DFT results

A Cl dopant on a C site adjacent to a F interstitial in 4H-carborundum (P6₃mc) (4H polytype, charge +1, spin 1/2, on the hexagonal site of C, about C1 symmetry, nucleus: Si with 4 C at 1.87 to 1.91 Å, 3.13 Å from the atom with the most spin) was studied in hybrid DFT (HSE06) (remark: the isotropic part lacks core polarization), where its isotropic HFCC of ²⁹Si equals -28.8 MHz and its silicon-29 dipolar hyperfine coupling constant (A∥ − A_iso)/2 equals -1.97 MHz.